First-principles data

r2SCAN+rVV10 run on C20H20MnN6O10 (space group P-1) finished: total magnetic moment per atom = 0.09 μ_B/atom
DFT-r2SCAN run on orthorhombic Pd₃Ag (space group Pmm2) finished: total magnetic moment per atom = 0.06 μ_B/atom
DFT-r2SCAN run on TiV2 (space group I4/mmm) finished: total magnetic moment per atom = 0.00 μ_B/atom
DFT-r2SCAN run on monoclinic K₃MnSc₂S₆ (space group C2/m) finished: total magnetic moment per atom = 0.00 μ_B/atom
r2SCAN+U run on trigonal RbPuVCl₆ (space group P3̄1c) finished: total magnetic moment per atom = 0.00 μ_B/atom
DFT-r2SCAN run on rhombohedral Cu₃Cr₈GeS₁₆ (space group R3m) finished: total magnetic moment per atom = 0.00 μ_B/atom
r2SCAN+rVV10 run on rhombohedral Na₃La₃PaS₈ (space group R3̄m) finished: total magnetic moment per atom = 0.07 μ_B/atom
DFT-r2SCAN run on tetragonal LaGdZn₂Sb₂O₂ (space group P4mm) finished: total magnetic moment per atom = 0.00 μ_B/atom
r2SCAN+U+rVV10 run on monoclinic Cs₂WBr₄F₂ (space group C2/m) finished: total magnetic moment per atom = 0.00 μ_B/atom
DFT-r2SCAN run on TiCrSb (space group Pnma) finished: total magnetic moment per atom = 0.00 μ_B/atom
r2SCAN+U run on monoclinic Na₃TiV₂O₆ (space group C2/m) finished: total magnetic moment per atom = 0.00 μ_B/atom
DFT-r2SCAN run on monoclinic Li₂AgP₂O₇ (space group C2/c) finished: total magnetic moment per atom = 0.00 μ_B/atom